First-principles data

When Hf2Sc3N4 (0 0 1) (space group C2/m) (13.4 Å thick film) is calculated with r2SCAN, the mean distance to the nearest neighbour is 2.168 Å, the distance between the film's outermost nuclei is 11.85 Å and the shortest distance between two atoms is 2.047 Å.
When a (110) slab of SnNi2Nb (~11 Å thick, outermost Sn replaced by Al) is calculated with PBEsol, the mean distance to the nearest neighbour is 2.507 Å, the height between the outermost atoms is 8.649 Å and the distance from a replaced site to the nearest atom of the rest of the film is 2.469 Å.